DFT results

hexagonal CoNi₃Si₂ [P-6m2, hexagonal] by optB88-vdW -> calculated band gap 0.0 eV